Simulation summary

When La<sub>4</sub>Ge<sub>2</sub>Br<sub>3</sub>Cl (Cm, monoclinic) is calculated with r²SCAN+D3(BJ), the E<sub>f</sub> is -1.90 eV/atom.

When RuTiCN (Amm2) is calculated with PET-OMat-S (machine-learned potential), the volume per atom is 9.9 Å³/atom.

When GaW<sub>2</sub>C (P6<sub>3</sub>/mmc, hexagonal) (at 6 GPa) is calculated with AM05, the electronic density of states near the Fermi level (within about 0.2 eV) is 0.513 states/eV per atom.

We ran N12 on Mn2OSe (P3m1) (at 1 GPa) and found that its theoretical E<sub>g</sub> is 0.00 eV.

When Zn<sub>5</sub>CdTe<sub>6</sub> (R3m, rhombohedral) is calculated with DFT-HSE06, the theoretical E<sub>g</sub> (direct) is 1.894 eV and the directional harmonic mean hole mass ⟨1/m<sub>h</sub>*⟩⁻¹ is 0.349 m_0.

We ran PET-MAD-S 1.6 (machine-learned potential) on V<sub>2</sub>MoC<sub>2</sub> (R-3m, rhombohedral) (remark: without LO-TO splitting) and found that its highest Γ-point phonon frequency is 665 cm⁻¹.

We ran DFT-PBEsol on ZnCaGe (P4/nmm, tetragonal) (remark: doubtful) and found that its direction-averaged ω<sub>p</sub> is 2.681 eV, its basal-plane Drude plasma energy ħω_p is 3.148 eV, its bare c-axis plasma frequency ω<sub>p</sub>,c is 1.319 eV and its product of resistivity and electron mean free path along the c direction is 79.76 10⁻¹⁶ Ω m².

We ran DFT-HSE06 on Ga<sub>2</sub>Rb<sub>2</sub>SiGe (P-6m2, hexagonal) (+1% biaxial strain in the (0001) plane) and found that its lowest optical-branch frequency at the BZ center (negative for an imaginary mode) is 42.10 cm⁻¹.

When L11 CuPt (R-3m, rhombohedral) (at 3 GPa) is calculated with DFT-HSE06, the theoretical E<sub>g</sub> is 0.00 eV.

We ran DFT-HSE06 on SnCdPb<sub>2</sub>Te<sub>4</sub> (P4mm, tetragonal) and found that its theoretical E<sub>g</sub> is 0.00 eV.

When Co<sub>8</sub>Pd (I4/mmm, tetragonal) (+3% biaxial strain in the (001) plane) is calculated with SevenNet-0 (machine-learned potential) (remark: without LO-TO splitting), the highest Γ-point phonon frequency is 255 cm⁻¹.

We ran HSE06+D3(BJ) on AcMgSiBr (R-3m, rhombohedral) (on the lattice of MgAcGeBr) and found that its theoretical E<sub>g</sub> is 1.35 eV.